Simulation summary

F6GeTe2Zn3 [C2] was studied in HSE06 hybrid DFT, where its E_f equals -1.86 eV atom⁻¹.